DFT results

Calculations on the band of the O-H stretch of weakly hydrogen-bonded OH bonded to Si (the lower in wavenumber of 2 such; 2 modes per cell) at the reacting site before the step O-H* + Mo(NtBu)2(NMe2)2 → O-Mo(NtBu)2(NMe2)* + HNMe2 on α-cristobalite SiO2(101) with 4.9 single silanols per nm² (1.6 nm² cell) with rev-vdW-DF2 (remark: such values missed their lab check in r2SCAN+rVV10) yield an intensity-weighted mean harmonic frequency of 3539 cm⁻¹.
Calculations on an O atom (bonded to 2 In and 2 Zn; 3.42 Å from the defect) at an O vacancy with one H 2.5 Å away (charge -1; as H on metal; the missing O was bonded to 1 In and 3 Zn; the metals nearest to the vacant site are In at 1.6 Å, Zn at 1.8 Å, Zn at 1.8 Å, Zn at 2.1 Å and In at 3.4 Å) in indium zinc oxide (amorphous, 1 In per 2 Zn) with LAK on r2SCAN geometries (remark: such values missed their lab check; a learned potential made the glass; it may ionize in a larger cell; metals trap two of the electrons, and in HSE06 such forms are almost never as stable as charge +1) yield a C_Q (e²qQ/h) of ¹⁷O of 1.98 MHz.
Calculations on a C atom (bonded to 3 H and N; one of 8 alike) of intact adsorbed Hf(NMe2)4 on Mo(110), with half a layer of O in threefold hollows (2×1) (coverage 0.89 per nm²) with PBEsol ΔSCF on r2SCAN+rVV10 geometries (remark: not checked against measurements; partly dissociated, with a bond stretched by over 18%; at best metastable, as a reacted form is lower; the hole is probably overscreened in this small cell; a charge-transfer final state, so the main line may lie higher) yield a core-level C 1s binding-energy shift (relative to C bonded to 3 H and N in gaseous Hf(NMe2)4, a mean over 8 such atoms, after adding the adsorbate-free surface's work function) of 0.39 eV.
Calculations on Cu replacing Dy in cubic dysprosium oxide (Wyckoff 8a site, 6-fold coordinated by O, mean neighbour distance 2.28 Å) with r2SCAN with HSE06 band edges (remark: this method missed its lab check on levels) yield an E_ZPL (hole capture, initial charge -2) of 3.27 eV, a lattice relaxation energy for hole capture by the -2 charge state of 1.50 eV and a classical nonradiative hole-trapping barrier (defect charge -2 before capture) of 0.52 eV.
With LC-ωPBE, we obtain for a •Si≡O_3 centre near the Si(001)/SiO₂ interface (model 3) (3.6 Å into the amorphous SiO2 from interface 2, total charge 0, reaction: Si• + H2S → Si-SH + H) (remark: one path at one site in one model; not checked against measurements) a forward barrier height of 0.27 eV, a barrier height for the reverse reaction of 0.25 eV and a reaction energy ΔE_r (E_FS − E_IS) of 0.02 eV.
Calculations on interstitial H in amorphous In-Hf oxide (In:Hf = 5:1) (155-atom sample no. 4) with HSE06 (relaxed in HSE06) + transition-state theory with r2SCAN prefactors (remark: a learned potential made the glass; the activation energy is too high, to judge by measurements on In-Ga-Zn oxides) yield a base-10 logarithm of the defect diffusivity in cm²/s at 100 °C in the +1 charge state of -18.6, a base-10 logarithm of the defect diffusivity in cm²/s at 200 °C in the +1 charge state of -14.9, a base-10 logarithm of the defect diffusivity in cm²/s at 300 °C in the +1 charge state of -12.5 and a base-10 logarithm of the defect diffusivity in cm²/s at 400 °C in the +1 charge state of -10.8.
With harmonic transition-state theory on rev-vdW-DF2, we obtain for the reaction HCOOH* → COOH* + H* on Ru(0001) precovered with 2.9 PF3 per nm² (1.02 nm² cell) (remark: this method missed its lab check on clean surfaces' barriers; any barrier to entering the layer is left out) a base-10 logarithm of the reaction probability per incident gas molecule at 300 °C, if not blocked by the layer of 0.0.
Calculations on reacted Ti(OMe)4 (turned into C4H12ClO4Ti (with Cl from the slab, on Si)) on Cl-terminated Si(100)-(2×1) (one Cl per dimer atom) (at a coverage of 0.85/nm²) with r2SCAN on r2SCAN+rVV10 geometries (remark: other products may be lower) yield a ΔE_vac relative to the adsorbate-free surface of -1.14 eV.
Calculations on vacancy-mediated migration of Zn in orthorhombic Ni₂Si (dinickel silicide) [Pnma, no. 62] (substitutional on the Ni site, paired with a Ni vacancy, b < a < c setting, chemical potentials limited by the elemental phases or spontaneous vacancy formation, competing compounds neglected) with optB86b-vdW on r2SCAN geometries (remark: the same calculation in r2SCAN missed its lab check; diffusion in real samples may be far faster) yield a Ni-rich activation energy for diffusion via equilibrium vacancies of 2.14 eV and a Si-rich activation energy for diffusion via equilibrium vacancies of 1.34 eV.
With RPBE//rev-vdW-DF2, we obtain for H scission step BHOC(CH₃)(CHC(CH₃)(O))* → BOC(CH₃)(CHC(CH₃)(O))* + H* on the (100) facet of Rh (remark: not checked against measurements; a bond is so stretched that an adsorbate may be little more than its pieces) a reaction energy with each species adsorbed separately of -0.92 eV.
With r2SCAN, we obtain for diffusion of the pair of substitutional S and a vacancy on Si sites along the (211) twin boundary in C11b MoSi2 (remark: not checked against measurements) an E_segr vs the same defect in bulk MoSi₂ (<0 = bound) of -1.46 eV.
Calculations on (0001)-oriented wurtzite Al₀.₆₇Sc₀.₃₃N between shorted (110)-oriented tungsten electrodes (8 cation planes thick, ordered alloy with zigzag chains of the rarer cation, bcc W strained to fit the film, abrupt single-domain model, with 1/3 N added for each outermost cation at its top interface, polarized toward the top interface, planes counted from the interface that the polarization points away from) with r2SCAN+rVV10 (remark: not checked against measurements) yield a DOS at the Fermi level in cation layer 7 of 0.0038 per eV per cation and a DOS at the Fermi level in cation layer 8 of 0.035 per eV per cation.
With r2SCAN-D4//ωB97X-D3(BJ), we obtain for the reactant complex of the gas-phase abstraction WH2Cp2 + F → WHCp2 + HF (spin doublet) (remark: not checked against measurements; strong spin-orbit coupling is left out) an enthalpy relative to the separated reactants at 298 K of -274.5 kJ mol⁻¹.
Calculations on HF attack on a WO₂(OH)-OWO₂OH cluster representing WO₃ with W–O bond rupture in aqueous medium (no extra explicit H2O, [etchant] = 1 M, pathway where the new group coordinates to the metal first) with PBE0-D3(BJ)/SMD//B3LYP-D4 (remark: this method missed its lab check; the metal has fewer neighbors than in many solids, so may react far more easily than its film; the metal may hold too few waters; ωB97M-V's barriers on metals are below measured ones; forms with a further bridge, which can be much lower, were left out) yield a largest free energy barrier at 25 °C measured from the reactants or any preceding minimum of 43.5 kJ mol⁻¹ and a log10 of the per-bond transition state theory rate in s⁻¹ at 25 °C in 1 M etchant of 5.2.
With DD-PBE0 on HSE06 geometries, we obtain for the point defect Mnᵢ in zinc-blende SiGe (an ordered alloy, charge +2, spin 5/2, about Td symmetry, nucleus: Ge with 4 Si at 2.40 to 2.47 Å and 1 Mn at 2.83 Å, 2.83 Å from the atom with the most spin, mean of 6 alike) an integrated spin magnetization in the atom's Voronoi volume of 0.043 electrons.
Calculations on an unsupported 10-cation-layer (111) slab cleaved from ferroelectric o-HfO₂ (Pca21) (P ∥ c, F⁻(ads) on the P+ face and substitutional F_O on the P− face, 1 of each per 45 Å² cell) with r2SCAN+rVV10 (remark: not checked against measurements) yield a polar displacement in the middle of the film as a fraction of the bulk value, along the bulk displacement direction of 103 %, a modulus of the in-plane polar displacement u_IP (cations relative to anions, slab centre) of 0.234 Å and a polar shift of the cation sublattice against the anion sublattice at the slab center, toward the positive face of 0.180 Å.